According to r2SCAN+rVV10, HfNbSeSTe2 [No. 1] (remark: doubtful: it includes the strain energy of another functional's geometry) has a mixing enthalpy with respect to Cm HfNbSe2Te2 and Cm HfNbS2Te2 of 1.606 meV atom⁻¹.